Calculated properties

Compound, Symmetry, Theory, Result
Mg₅ZrRh₆, Cmmm, r2SCAN meta-GGA, spectral extent of optical hyperbolicity 0.00 eV; avg. Im ε_inter for λ from 800 to 2500 nm 29
V₇Ni, Im3̄m, r2SCAN meta-GGA, E_form -0.05 eV per atom
ScHf₄NbSi₄, P4/m, r2SCAN meta-GGA, Si-site V_zz 1.90 ×10²¹ V/m²; Si-site field-gradient asymmetry parameter 0.39
Sc₂Pd₂Bi, P4/mbm, r2SCAN meta-GGA, reflectance at 450 nm 55 %; reflectance at 550 nm 59 %; reflectance at 633 nm 60 %; reflectance at 650 nm 60 %
Pd₈Ge, I4/mmm, r2SCAN meta-GGA, "absorption cross section per particle volume (C_abs/V) for a small sphere immersed in water, 400 to 700 nm 17 μm²/μm³; absorption cross section per particle volume (C_abs/V) for a small sphere immersed in water, 700 to 1350 nm 3.5 μm²/μm³"
CaMgAg, C2/m, r2SCAN meta-GGA, Ca-site V_zz 0.76 ×10²¹ V/m²; Ca-site field-gradient asymmetry parameter 0.15; modulus of the calcium nuclear quadrupole coupling e²Qq/h 0.748 MHz; highest nuclear quadrupole resonance frequency of calcium 0.160 MHz; Mg-site V_zz -0.51 ×10²¹ V/m²; Mg-site field-gradient asymmetry parameter 0.59
NiPt₅Cu₄, P4/mmm, r2SCAN meta-GGA, magnetization 0.16 T; spin polarisation at the Fermi level -29 %
Ca₈AsP₃I₄, R3̄m, r²SCAN+rVV10, mean Bader atomic volume of calcium 14.7 Å3; mean Bader atomic volume of arsenic 42.1 Å3; mean Bader atomic volume of phosphorus 40.2 Å3; mean Bader atomic volume of iodine 47.9 Å3
SmPO₄ (samarium phosphate), P2₁/c, r2SCAN meta-GGA, energy separation ΔE to the next valence band 0.03 eV
Ba2MgAu6Al, R-3m, r2SCAN meta-GGA, ε_2 at 0.5 eV excluding the intraband (Drude) term 40; ε_2 at 0.75 eV excluding the intraband (Drude) term 33; ε_2 at 1 eV excluding the intraband (Drude) term 28; ε_2 at 1.25 eV excluding the intraband (Drude) term 31; ε_2 at 1.5 eV excluding the intraband (Drude) term 17; ε_2 at 2 eV excluding the intraband (Drude) term 15
Y6RuO12, R-3, GW (G0W0 from HSE06), calculated band gap 1.72 eV
Y₃AlN, Cmcm, r2SCAN meta-GGA, B_0 82 GPa